The initial uptake of (2,4-dimethylpentadienyl)(ethylcyclopentadienyl)ruthenium after the inhibitor 3-hexyne (100 Pa; a layer with a one-molecule gap in each cell wherever it stays) on pair of bare Ru(0001) and, as its reference, amorphous SiO₂ with 4.1 OH/nm² (precursor pressure at the surface 10 Pa) was studied in transition-state theory on optB88-vdW//r2SCAN+rVV10 (no better than guessing on published processes) (remark: r2SCAN+rVV10 missed its lab check on sticking probabilities; first steps on ideal surfaces, not a film's selectivity; one patch of a glass that a learned potential made; the slab has a lower form; this approach missed its lab check on selectivity; uptake on Ru(0001) is rough; uptake on SiO2 is rough), where its log10 of the Ru(0001)/SiO₂ uptake rate ratio at 250 °C equals -7.2 and its log10 of the Ru(0001)/SiO₂ uptake rate ratio at 350 °C equals -7.0.